Calculated properties

LaYAlScO$_6$ [R3] was studied in MACE-MPA-0 (machine-learned potential), where its C44 equals 46.10 GPa, its ν (Hill average) equals 0.286, its polycrystalline longitudinal elastic wave velocity v$_l$ equals 6.628 km/s, its polycrystalline transverse sound velocity equals 3.630 km/s and its θ$_D$^el equals 497.1 K.
Cs4BaBr6 [R-3c] was studied in GGA-PBEsol, where its volume per atom equals 41.1 Å³ per atom.